Simulation summary

HISS predicts that a regular Si atom (as a self-trapping site) near the interface of HfO2/SiO2 on Si(001) (0.2 Å into the amorphous HfO2 from interface 2, the first interface of SiO2 with HfO2, at a site bonded to 4 O, Fermi level at the VBM of Si) (remark: one site in one model; not checked against measurements) has an E_form in charge state q = 0, referenced to the as-built neutral configuration of 0.00 eV.